First-principles data

DFT (PBEsol) predicts that Hf2N2Se (space group P-3m1) has an atomic volume of 14.6 A^3/atom.

WC predicts that Li (space group R-3m) has an out-of-plane (c-axis) ρλ product of 9.403 10⁻¹⁶ Ω m².